an N vacancy decorated with 2 H atoms in the interfacial region of Al2O3 on GaN(0001) (1.5 Å into the GaN from interface 1, the Ga face, (0001), of GaN against Al2O3) was studied in r2SCAN meta-GGA (remark: one site in one model; the defect moves or rebonds away from this site; includes a wider rearrangement of the stack; the passivant doesn't stay bonded at the defect; its depth differs with its charge; not checked against measurements), where its energy required to remove 2 H as free atoms, with the charge staying at +3 equals 3.90 eV, its binding energy w.r.t. 2 gas-phase H atoms (positive when bound), Fermi level at the valence band edge of GaN equals 5.42 eV and its E_b relative to 2 isolated H atoms (E_b > 0 if bound), E_F at midgap of GaN equals 3.73 eV.

Within r2SCAN meta-GGA, V_O with 2 added H near the a-HfO2/a-SiO2 interface (0.8 Å into the amorphous SiO2 from interface 1) (remark: one site in one model; not checked against measurements) is found to have an energy required to remove 2 H as free atoms, with the charge staying at +1 of 4.11 eV, an energy required to remove 2 H as free atoms, with the charge staying at 0 of 4.27 eV, an E_b relative to 2 free H atoms (positive if bound), E_F at midgap of a-HfO2 of 4.27 eV and an E_b relative to 2 free H atoms (positive if bound), E_F at the CBM of a-HfO2 of 4.27 eV.

an O vacancy with added 2 H near the interface of SiO2 on the polar faces of 4H-SiC (2.6 Å into the amorphous SiO2 from interface 1, the Si face, (0001), of 4H-SiC against SiO2) was studied in HISS (remark: one site in one model; the carrier is trapped on other atoms nearby; includes a wider rearrangement of the stack; its rebonding leaves an atom further out short of a bond; not checked against measurements), where its energy required to remove 2 H as free atoms, with the charge staying at +1 equals 5.65 eV.

Within HSE06 hybrid DFT, an O vacancy with added 2 H near the interface of SiO2 on Si(001) (model 3) (0.3 Å into the Si from interface 1) (remark: one site in one model; not checked against measurements) is found to have an energy required to remove 2 H as free atoms, with the charge staying at 0 of 4.95 eV, a dissociation energy into 2 free H atoms, Fermi level at the VBM of Si of 4.95 eV, a binding energy relative to 2 atomic H (positive if bound), Fermi level at the center of the Si bandgap of 4.95 eV and a binding energy relative to 2 free H atoms (positive if bound), Fermi level at the CBM of Si of 4.95 eV.

an O vacancy with added 2 H near the interface of La-doped HfO2/SiO2 on Si(001) (0.2 Å into the amorphous HfO2 from interface 2, the first interface of SiO2 with HfO2) was studied in r2SCAN meta-GGA (remark: one site in one model; includes a wider rearrangement of the stack; a lower structure may be missing; not checked against measurements), where its energy required to remove 2 H as free atoms, with the charge staying at +2 equals 4.35 eV, its binding energy relative to 2 atomic H (positive if bound), Fermi level at the center of the Si bandgap equals 4.35 eV and its binding energy relative to 2 free H atoms (positive if bound), Fermi level at the CBM of Si equals 4.69 eV.